Simulation summary

With r2SCAN meta-GGA, we obtain for W(In)–Oᵢ in indium gallium zinc oxide InGaZnO₄ [P2/m] (ordered cation arrangement, most stable geometry at each charge q) (remark: not checked against measurements) a minimum principal component of the elastic dipole tensor, charge state +1, Fermi level at the valence band maximum (positive for expansion) of -0.3 eV, an elastic dipole tensor, middle principal component, q = +1, EF at VBM, positive if the defect expands the lattice of 8.3 eV and a P1 in the +1 charge state for EF = Ev (elastic dipole principal values ordered P1 ≥ P2 ≥ P3, positive for dilatation of the crystal) of 16.0 eV.